Computed values

| Formula | Space group | System | Functional | Remark | Result |
|---|---|---|---|---|---|
| Fe3Ir5 | P2/m | - | PBEsol | - | density of states within about 0.4 eV of the Fermi level 1.016 states/eV per atom; largest spin moment on one atom 2.237 μB |
| Sr2W3O8 | C2/m | -2.4% biaxial strain in the (010) plane | vdW-DF-cx | - | density of states within about 0.4 eV of the Fermi level 0.127 states/eV per atom |
| trigonal Sn₂Ta₂SSe₇ | P3m1, No. 156 | under biaxial strain of +0.8% in the (0001) plane | MS0 | - | density of states within about 0.4 eV of the Fermi level 0.331 states/eV per atom |
| trigonal RbPtO₆I | P3̄1m, No. 162 | - | r2SCAN | - | density of states within about 0.4 eV of the Fermi level 0.443 states/eV per atom |
| monoclinic TaMo₃Se₆Te₂ | Cm, No. 8 | [100] axis strained uniaxially by +2% | rev-vdW-DF2 | - | density of states within about 0.4 eV of the Fermi level 0.391 states/eV per atom |
| tetragonal RhIn₃ | P4₂/mnm, No. 136 | (110) in-plane biaxial strain of +2.25%, no out-of-plane cell relaxation | PBEsol | - | density of states within about 0.4 eV of the Fermi level 0.376 states/eV per atom; energy relative to the unstrained cell 13.18 meV/atom; mean in-plane stress, positive in tension 4.131 GPa |
| trigonal Ba₃Ta₂CrO₉ | P3̄m1, No. 164 | [0001] axis strained uniaxially by -1% | r2SCAN | - | density of states within about 0.4 eV of the Fermi level 0.140 states/eV per atom; spin polarisation near the Fermi level -67.11 %; largest spin moment on one atom 2.313 μB; energy relative to the unstrained cell 1.092 meV/atom; uniaxial stress, positive in tension -2.675 GPa |
| monoclinic Pb₅Ge₄Si₇ | Pm, No. 6 | same cell size and shape as Sn₅Ge₄Si₇ | PBEsol | - | density of states within about 0.4 eV of the Fermi level 0.292 states/eV per atom |
| Pt2Co3Ni2Al7 | P2/m | +4.5% shear strain between [010] and [100] | PBEsol | - | density of states within about 0.4 eV of the Fermi level 0.516 states/eV per atom; spin polarisation near the Fermi level -5.76 %; largest spin moment on one atom 0.529 μB; energy relative to the unstrained cell 9.676 meV/atom; shear stress 5.617 GPa |
| monoclinic FeCo₄Mn₈ | C2/m, No. 12 | at 8 gigapascals | HISS | - | density of states within about 0.4 eV of the Fermi level 0.196 states/eV per atom; spin polarisation near the Fermi level 24.59 %; largest spin moment on one atom 3.821 μB |
| In2Ga4AsPSb4 | Cm | - | PBEsol | - | density of states within about 0.4 eV of the Fermi level 0.110 states/eV per atom |
| rhombohedral InZrN₂ | R3̄m, No. 166 | - | r2SCAN | - | density of states within about 0.4 eV of the Fermi level 0.353 states/eV per atom; energy relative to the P4/mmm order 34.78 meV/atom |
| tetragonal VAg₈ | I4/mmm, No. 139 | without spin polarization | r2SCAN | - | density of states within about 0.4 eV of the Fermi level 0.888 states/eV per atom |
| C26H12Cl4GaTe14 | P21/m | - | HSE06+D3(BJ) | doubtful: the average over energy may be far from the value at the Fermi level itself, and can even change the other way | density of states within about 0.4 eV of the Fermi level 0.047 states/eV per atom |
| monoclinic Ag₈Bi₂Sb | C2/m, No. 12 | - | vdW-DF-C09 | - | density of states within about 0.4 eV of the Fermi level 0.297 states/eV per atom |
| hexagonal ScAuAl | P6̄2c, No. 190 | under biaxial strain of +0.8% in the (101̄0) plane | r2SCAN | - | density of states within about 0.4 eV of the Fermi level 0.437 states/eV per atom; mean in-plane stress, positive in tension 1.474 GPa |
| orthorhombic NbPdSi | Pnma, No. 62 | (001) in-plane biaxial strain of +2%, no out-of-plane cell relaxation | LDA | - | density of states within about 0.4 eV of the Fermi level 0.587 states/eV per atom |
| orthorhombic SnMoS₄ | Pmma, No. 51 | - | PBEsol | doubtful: the cell's symmetry or starting geometry may have kept it from a lower structure | density of states within about 0.4 eV of the Fermi level 0.344 states/eV per atom |
| C14 Laves phase TaCo₂ | - | under biaxial strain of +0.5% in the (0001) plane | r2SCAN | - | density of states within about 0.4 eV of the Fermi level 1.347 states/eV per atom; energy relative to the unstrained cell 0.998 meV/atom; mean in-plane stress, positive in tension 2.533 GPa |
| cubic MoCo₂Al | Fm3̄m, No. 225 | parallel spins | MS0 | - | density of states within about 0.4 eV of the Fermi level 0.466 states/eV per atom; spin polarisation near the Fermi level 84.24 %; largest spin moment on one atom 1.326 μB |
| Sb2AsTe | C2/m | +1.5% shear strain between [010] and [100] | PBEsol | - | density of states within about 0.4 eV of the Fermi level 0.556 states/eV per atom; energy relative to the unstrained cell 0.535 meV/atom; shear stress 0.360 GPa |
| trigonal Ga₅B₃N₇P | P3m1, No. 156 | - | rev-vdW-DF2 | - | density of states within about 0.4 eV of the Fermi level 0.110 states/eV per atom |
| cubic yttrium dodecaboride | Fm3̄m, No. 225 | - | r2SCAN-L | - | density of states within about 0.4 eV of the Fermi level 0.077 states/eV per atom |
| monoclinic Ta₄ReSe₁₀ | Cm, No. 8 | - | HSE06 | - | density of states within about 0.4 eV of the Fermi level 0.308 states/eV per atom |